When VPt₃O₈ in C2/m is calculated with DFT (r2SCAN), the magnetic moment is 0.00 Bohr magnetons per atom. We ran r2SCAN+rVV10 on Sc₂MgK₂S₅ in P3m1 and found that its magnetic moment is 0.00 Bohr magnetons per atom. When TiAg₃KTe₄ in P4̄3m is calculated with DFT (r2SCAN), the magnetic moment is 0.00 Bohr magnetons per atom. We ran r2SCAN+rVV10 on Mn2CoH4Cl in I4mm and found that its magnetic moment is 0.00 Bohr magnetons per atom. We ran DFT (PBE) on GaMo4Se8 in R3m and found that its magnetic moment is 0.08 Bohr magnetons per atom. When CsCu3O2 in P63/mmc is calculated with DFT (r2SCAN), the magnetic moment is 0.00 Bohr magnetons per atom. When LiNiFeV2O8 in P-1 is calculated with r2SCAN+U, the magnetic moment is 0.00 Bohr magnetons per atom. When ZnCs₂Cl₂F₂ in Pnma is calculated with r2SCAN+rVV10, the magnetic moment is 0.00 Bohr magnetons per atom. We ran DFT (PBE) on BiNaTe₂ in R3̄m and found that its magnetic moment is 0.00 Bohr magnetons per atom. We ran r2SCAN+U on LiVO(PO₄) (lithium vanadium oxyphosphate) in Cmme (remark: the magnetic order is undecided) and found that its magnetic moment is 0.00 Bohr magnetons per atom. When HfTl₂I₆ in Fm3̄m is calculated with DFT (PBE), the magnetic moment is 0.00 Bohr magnetons per atom. When ThAlSbO₆ in P312 is calculated with DFT (r2SCAN), the magnetic moment is 0.00 Bohr magnetons per atom. We ran r2SCAN+rVV10 on cubic antiperovskite Ba₃SbN and found that its magnetic moment is 0.00 Bohr magnetons per atom. When WTaB in P4/mbm is calculated with DFT (r2SCAN), the magnetic moment is 0.00 Bohr magnetons per atom. We ran DFT (r2SCAN) on AlV₄ in R3̄m and found that its magnetic moment is 0.00 Bohr magnetons per atom. When PtK₂Sb₂ in Cmcm is calculated with DFT (PBE), the magnetic moment is 0.00 Bohr magnetons per atom. We ran DFT (r2SCAN) on Au₂LiAs in C2 and found that its magnetic moment is 0.00 Bohr magnetons per atom. When TlY2Cl7 in R3 is calculated with hybrid DFT (HSE06), the magnetic moment is 0.00 Bohr magnetons per atom. When TaCsB₂O₆ in C2/m is calculated with DFT (r2SCAN), the magnetic moment is 0.00 Bohr magnetons per atom. We ran DFT (PBE) on ZnIn₂Se₄ (zinc indium selenide) in I4̄ and found that its magnetic moment is 0.00 Bohr magnetons per atom. When FeIF in P4₂/mmc is calculated with r2SCAN+U, the magnetic moment is 0.00 Bohr magnetons per atom. We ran DFT (PBE) on Sn₂RhTm₂ in C2/m (remark: 4f moments left out) and found that its magnetic moment is 0.00 Bohr magnetons per atom. When TaB₃ in C2/m is calculated with DFT (r2SCAN), the magnetic moment is 0.00 Bohr magnetons per atom. When SbB3O6 in C2 is calculated with r2SCAN+D4, the magnetic moment is 0.00 Bohr magnetons per atom.